SiC (P63mc), interstitial C at the Si core of the Frank partial of vacancy type, 4H polytype, Burgers vector 1/4[0001], line along ⟨11-20⟩, fault plane (0001), lowest core structure found, one defect per 12.3 Å of line / HSE06 on r²SCAN geometries (remark: not checked against measurements) / lowest-formation-energy charge state in the dislocation core, EF at midgap: 0.00 e / most stable charge state in the bulk with the Fermi level at mid-gap: 0.00 e / core-site defect level (+2/0) above bulk Ev: 1.11 eV / core-site defect level (0/-1) above bulk Ev: 1.95 eV / charge transition level ε(+2/+1) in the bulk, relative to the VBM: 0.99 eV / charge transition level ε(+1/0) in the bulk, relative to the VBM: 1.52 eV